First-principles data

amorphous indium gallium zinc oxide with an atomic ratio of In:Ga:Zn = 10:1:1, In atom (neighbours O at 2.13, 2.14, 2.14, 2.15 and 2.24 Å; nearest metal Ga at 3.26 Å; 5.5 Å from the defect) at an O vacancy holding one H (charge 0; as H on metal; the missing O was bonded to 3 In; nearest metals In at 2.1 Å, In at 2.1 Å, In at 3.1 Å, In at 3.7 Å and Ga at 3.7 Å) by r2SCAN (remark: not checked against measurements; a learned potential made the glass; it may ionize in a larger cell; this method's Ga and In couplings were 30 to 70% too small in two measured radicals; the isotropic part lacks core polarization; this form is never the stable one in HSE06) -> isotropic hyperfine constant A_iso of ¹¹⁵In 191 MHz, ¹¹⁵In hyperfine interaction along the principal axis of weakest coupling 187 MHz, A_mid(¹¹⁵In) (hyperfine principal value of intermediate magnitude) 188 MHz, A_max(¹¹⁵In) (hyperfine principal value of largest magnitude) 197 MHz
N on O's site in amorphous In-Ga-Zn oxide (In:Ga:Zn = 3:2:1), mean over sites by HSE06 (relaxed in HSE06) (remark: a learned potential made the glass; not checked against measurements, and a related check on crystals missed) -> O vacancy filling energy relative to ½N2 (q = 0 empty, q = -1 filled, EF at the CBM, negative if exothermic) 0.16 eV, O vacancy filling energy relative to ½N2 (q = +2 empty, q = -1 filled, EF at the CBM, negative if exothermic) 0.22 eV
gaseous MoO2 by ωB97M(2)//PBE0-D3(BJ) -> energy of the broken-symmetry singlet relative to the triplet 23.1 kJ mol⁻¹
GaN (wurtzite), Sc content 50% of all cation sites, Sc in alternate (0001) layers only, stress-free, Ga24Sc24N48 cell by LDA (remark: not checked against measurements) -> kt² 11.1 %
am-HfO2 with a surface OH concentration of 6.7 per nm², surface Hf atom (bonded to 7 O; 2.5 Å below the adsorbate-free surface's top heavy atom) beside reacted HCl (split into Cl (on Hf) and H (on O)), coverage 0.84 per nm² by PBEsol ΔSCF on r2SCAN+rVV10 geometries (remark: its lab check passed, but had no case like this; one small patch, and a learned potential made the glass; its calibration, in a metal, may not carry over; other products may be lower; less sure for a transition metal in a compound) -> BE(Hf 4f7/2) relative to E_vac of the surface prior to adsorption (single-line experimental calibration) 20.75 eV
gaseous COI2⁻, doublet, anion of: diiodooxocarbon by ωB97X-D3(BJ) -> C partial atomic charge (Hirshfeld) 0.03 e, O partial atomic charge (Hirshfeld) -0.19 e, Hirshfeld (stockholder) charge of each I atom -0.42 e, Hirshfeld Nα − Nβ for the C atom 0.20, Hirshfeld Nα − Nβ for the O atom -0.04, Hirshfeld spin population ρ_spin of each I 0.42
gas-phase reaction GaCl2(OSiH3) → GaCl2 + OSiH3 by a collision-limit estimate on ωB97M-V//PBE0-D3(BJ) (remark: not checked against measurements) -> maximum possible log10 k∞ at 200 °C, k∞ in s⁻¹ -28.1, maximum possible log10 k∞ at 300 °C, k∞ in s⁻¹ -19.9, maximum possible log10 k∞ at 400 °C, k∞ in s⁻¹ -14.2
interstitial F in a stack of orthorhombic Hf0.5Zr0.5O2 between W(001) electrodes, 1.9 Å from the electrode's outer plane at interface 1, 7.5×10¹³ per cm² by LAK (remark: one site in one model; far spins add noise; not checked against measurements) -> defect formation energy at the electrode Fermi level, referenced to F2 molecules -4.59 eV
perovskite SrTiO3 with 3 La for Sr and 3 Al for Ti in 8 formula units, one quasi-random cell, stress-free, space group P1, pseudocubic axes a ≤ b ≤ c by PBEsol on r2SCAN+rVV10 geometries (remark: not checked against measurements) -> a-axis Born effective charge averaged over the Sr atoms 2.59 e, average Sr Born charge Z* parallel to b 2.54 e, mean cc component of the Born effective charge tensor of Sr 2.78 e, a-axis Born effective charge averaged over the La atoms 4.20 e, average La Born charge Z* parallel to b 4.32 e, mean cc component of the Born effective charge tensor of La 4.15 e
reaction of adsorbed MoF5 with adsorbed B to give adsorbed MoF4 and adsorbed BF on Mo(110) pre-covered with 23.2 B atoms per nm², 1.12 nm² cell by r2SCAN+rVV10//rev-vdW-DF2 (remark: this method puts whole depositions too far uphill; a ligand has nearly left the adsorbed molecule; an adsorbed state may be short-lived) -> reaction energy with each species adsorbed separately -1.21 eV
amorphous form of InGaZnO4, In atom (bonded to 5 O; 3.49 Å from the defect) at an O vacancy holding two H (charge +2; as one H on metal and a hydroxyl; the missing O was bonded to 3 In; nearest metals In at 2.0 Å, In at 2.1 Å, In at 2.3 Å, Zn at 3.1 Å and In at 3.2 Å) by LAK on r2SCAN geometries (remark: such values missed their lab check, which had only other elements; a learned potential made the glass) -> ¹¹⁵In NQCC (C_Q) -252 MHz
gas-phase dissociative ionization e⁻ + AlHMeCl → AlHCl⁺ + CH3 + 2 e⁻ by CCSD(T)//ωB97X-D3(BJ) (remark: not checked against measurements) -> thermodynamic threshold energy at 0 K 10.95 eV
Al-terminated γ-TiAl(110) surface with one topmost-layer Al atom replaced by Ta, indices of the four-atom cell by rev-vdW-DF2 -> Ta height above the topmost atoms of the clean surface 0.03 Å, off-site relaxation distance of tantalum 0.03 Å, d_min(Ta–Ti) 2.70 Å, d_min(Ta–Al) 2.75 Å, Bader charge on Ta -0.83 e, largest host-lattice atomic displacement u_max 0.12 Å
the gas-phase dissociation Ru(O2CH)3 → Ru(O2CH)2 + O2CH by B2GP-PLYP-D3(BJ)//ωB97X-D3(BJ) (remark: not checked against measurements) -> bond dissociation energy D_0 3.40 eV
aqueous [In(C6H6NO6)(H2O)3], capped octahedral, singlet, ligand bound by 1 amine N and 3 carboxyl O; ligand, in any protonation state: nitrilotriacetate by ωB97M-V/SMD//B3LYP-D4 with no outer waters -> Wiberg bond index between In and the carboxyl O of the ligand 0.36, Wiberg index of the indium–amine nitrogen bond 0.25, In–OH2 Wiberg bond index 0.26
a-Si3N4 slab terminated by NH2 (4.3 nm⁻²) and NH (4.3 nm⁻²), reaction Ru(tmm)(CO)3 → Ru(tmm)(CO)2* + CO (Ru(tmm)(CO)3 = tricarbonyl(trimethylenemethane)ruthenium) at a full inhibitor layer of acetylacetone (enol) (bound by Hacac + NH2* → C5H7O2* + NH3; 3.4 per nm²), 1.16 nm² cell, gas at 10 Pa by transition-state theory on ωB97M-V//r2SCAN+rVV10 (remark: not checked against measurements; from a constrained structure, not a true saddle; its edge-sharing tetrahedra may be unusually reactive; one patch of a glass that a learned potential made; the slab has a lower form; with estimated vibrations) -> log10 of the rate constant from the adsorbed state in s⁻¹ at 250 °C -47.2